{"compound": "unsupported (101) nanosheet comprising 8 cationic layers of orthorhombic Pca21-Hf0.5Zr0.5O2", "system": "3 HCl adsorbed for every 37 Å² of each face, alternately stacked Hf and Zr planes, polar direction parallel to c", "method": "LDA on r²SCAN+rVV10 geometries", "remark": "not checked against measurements; it may have no barrier to the lower form; sensitive to the arrangement of H; only metastable", "vacuum level on the side the polarization points toward minus that on the opposite side [eV]": -0.45}